r²SCAN on HSE06 geometries gives a Lu–Ti defect pair (LuHf–TiHf) in monoclinic hafnium dioxide (charge 0, spin 1/2, about C1 symmetry, nucleus: Hf with 7 O at 2.04 to 2.23 Å, 2.23 Å from the atom with the most spin) a net spin on the atom (in its Voronoi cell) of -0.012 electrons.